Computed values

(100)-oriented CsSrCl3 surface in P4/mbm, 11.6 Å thick film
functional: HSE12s
ionization energy: 7.84 eV

RhCoP in P4/nmm, (101) surface, 9.0 Å film
functional: PET-OMat-S (machine-learned potential)
surface energy per unit area: 1.91 J m-2